r2SCAN meta-GGA gives Pb substituting for In in La2Pt2In (P4/mbm) (1 in 6) a ΔE<sub>sub</sub> of 0.0 eV. r2SCAN meta-GGA predicts that S<sub>O</sub> (6-fold site) in tetragonal BaLaFeNbO<sub>6</sub> (I-4) (site fraction 1/24) (remark: doubtful: the reference from which the result counts may be unsound) has a ΔE<sub>sub</sub> of 3.1 eV. DFT (PBEsol) predicts that Mn substituting for Ge in L12 Ni3Ge (Pm-3m) (1 in 8) has a ΔE<sub>sub</sub> of 1.4 eV. HSE06 hybrid DFT predicts that Al substituting for Si (site 2 of 2) in LaThPt4Si4 (C2/m) (1 in 12) (remark: doubtful: it includes the strain energy of another functional's geometry) has a ΔE<sub>sub</sub> of -0.2 eV. r2SCAN meta-GGA gives Sn substituting for Mg (next to 6 Mg and 8 Sc) in Mg5Sc6Al (Cmmm) (1 in 15) a ΔE<sub>sub</sub> of -1.7 eV. PET-OMAD-S (machine-learned potential) predicts that Sb<sub>Pb</sub> (site 4 of 4) in monoclinic MgPb<sub>4</sub>S<sub>2</sub>Se<sub>3</sub> (Cm) (site fraction 1/12) has a ΔE<sub>sub</sub> of 0.9 eV. DFT (PBEsol) predicts that Y<sub>In</sub> in corundum-type diindium trisulfide (site fraction 1/12) has a ΔE<sub>sub</sub> of -3.5 eV. r2SCAN meta-GGA gives Zn substituting for Ag in K3Ag2F7 (Ccce) (1 in 4) a ΔE<sub>sub</sub> of -3.8 eV. PET-OMat-S (machine-learned potential) predicts that Cu<sub>Mg</sub> (next to 8 Mg and 6 Zn) in rhombohedral Mg<sub>4</sub>Zn<sub>3</sub> (R-3) (site fraction 1/16) has a ΔE<sub>sub</sub> of -0.3 eV. DFT (PBEsol) gives Sn<sub>Cu</sub> in orthorhombic Cu<sub>2</sub>CdSiS<sub>4</sub> (Pmn2<sub>1</sub>) (site fraction 1/8) a ΔE<sub>sub</sub> of 2.3 eV. r2SCAN meta-GGA predicts that Br<sub>I</sub> (3-fold site) in orthorhombic europous iodide (Pbca) (site fraction 1/16) (remark: doubtful: it includes the strain energy of another functional's geometry) has a ΔE<sub>sub</sub> of -0.5 eV. rMS-RPBEl predicts that Au<sub>Pt</sub> (13-fold site) in orthorhombic Mg<sub>5</sub>Pt<sub>6</sub>Al (Immm) (site fraction 1/12) (remark: doubtful: it includes the strain energy of another functional's geometry) has a ΔE<sub>sub</sub> of 0.7 eV. PET-OMAD-S (machine-learned potential) predicts that Pd<sub>Si</sub> in ThSi2-type yttrium disilicide (site fraction 1/20) has a ΔE<sub>sub</sub> of -2.4 eV. WC gives In<sub>Nb</sub> in tetragonal Sr<sub>2</sub>NbO<sub>4</sub> (I4/mmm) (site fraction 1/5) (remark: doubtful: it includes the strain energy of another functional's geometry) a ΔE<sub>sub</sub> of 2.7 eV. MACE-MPA-0 (machine-learned potential) predicts that Nb<sub>Si</sub> in CaF2-type cobalt disilicide (site fraction 1/16) has a ΔE<sub>sub</sub> of 1.3 eV. r2SCAN meta-GGA predicts that Sb<sub>Al</sub> in cubic Mn<sub>2</sub>CoAl (F-43m) (site fraction 1/8) (remark: doubtful) has a ΔE<sub>sub</sub> of 0.9 eV. DFT (PBEsol) gives Fe substituting for Co in MgCo2P2 (I4/mmm) (1 in 10) a ΔE<sub>sub</sub> of -0.1 eV. DFT-LDA gives Ru<sub>Se</sub> (site 3 of 3) in monoclinic hafnium triselenide (P2<sub>1</sub>/m) (site fraction 1/24) (remark: doubtful: it includes the strain energy of another functional's geometry) a ΔE<sub>sub</sub> of 3.4 eV. SG4 predicts that Se<sub>Sb</sub> (site 2 of 2) in orthorhombic Sc<sub>4</sub>AsSb<sub>3</sub> (Cmmm) (site fraction 1/12) (remark: doubtful: it includes the strain energy of another functional's geometry) has a ΔE<sub>sub</sub> of -1.7 eV. DFT (PBEsol) gives Fe<sub>Ni</sub> in trigonal K<sub>2</sub>PdNiH<sub>6</sub> (P-3m1) (site fraction 1/6) a ΔE<sub>sub</sub> of 1.0 eV. r²SCAN+D3(BJ)-ATM+SOC gives Ca<sub>Lu</sub> in trigonal lutetium(III) hydride (P-3c1) (site fraction 1/6) a ΔE<sub>sub</sub> of 2.0 eV. DFT-LDA gives La<sub>Zr</sub> (8-fold site) in tetragonal Zr<sub>3</sub>GeO<sub>8</sub> (I-42m) (site fraction 1/12) (remark: doubtful: it includes the strain energy of another functional's geometry) a ΔE<sub>sub</sub> of 3.6 eV. vdW-DF2 gives Si<sub>Al</sub> in rhombohedral In<sub>2</sub>CrAlO<sub>6</sub> (R3) (site fraction 1/4) (remark: doubtful: it includes the strain energy of another functional's geometry) a ΔE<sub>sub</sub> of 3.3 eV. HSE06+D3(BJ) predicts that Zn<sub>In</sub> in trigonal InGa<sub>5</sub>S<sub>6</sub> (P3m1) (site fraction 1/4) (remark: doubtful: it includes the strain energy of another functional's geometry) has a ΔE<sub>sub</sub> of 0.9 eV. DFT-LDA predicts that In<sub>Nb</sub> in cubic Laves phase NbCr<sub>2</sub> (site fraction 1/8) (remark: doubtful: it includes the strain energy of another functional's geometry) has a ΔE<sub>sub</sub> of 0.3 eV. DFT-LDA predicts that Si substituting for Al (next to 6 Cu) in TiCu7Al5 (C2) (1 in 10) (remark: doubtful: it includes the strain energy of another functional's geometry) has a ΔE<sub>sub</sub> of 0.0 eV. PET-MAD-S 1.6 (machine-learned potential) predicts that Ru<sub>Mo</sub> in hexagonal molybdenum monophosphide (P-6m2) (site fraction 1/27) has a ΔE<sub>sub</sub> of 0.9 eV. HSE06 hybrid DFT predicts that La<sub>Ba</sub> in tetragonal Ba<sub>2</sub>AuGa<sub>3</sub>Al<sub>4</sub> (P-4m2) (site fraction 1/8) has a ΔE<sub>sub</sub> of -0.8 eV. MACE-MPA-0 (machine-learned potential) predicts that Pt<sub>Ta</sub> in C15 TaCo<sub>2</sub> (site fraction 1/8) has a ΔE<sub>sub</sub> of -0.7 eV. r2SCAN meta-GGA gives In substituting for Al (next to 4 As) in GaAl3P2As2 (P-4m2) (1 in 12) a ΔE<sub>sub</sub> of 0.7 eV. PET-OMAD-S (machine-learned potential) gives P<sub>C</sub> (site 5 of 8) in monoclinic TaSiC<sub>2</sub> (Cm) (site fraction 1/24) a ΔE<sub>sub</sub> of 0.8 eV. r2SCAN meta-GGA gives Cl<sub>O</sub> in cubic perovskite BaFeO<sub>3</sub> (site fraction 1/24) (remark: doubtful) a ΔE<sub>sub</sub> of 0.7 eV.